Formula, Case, Functional, Remark, "Shortest Mg–P separation, defect charge 0 [Å]", Mg dopant offset from the lattice site at q = 0 [Å]
zinc blende AlP, point defect Mg_{Al}, DD-RSH-CAM, this charge state isn't settled, 2.45, 0.00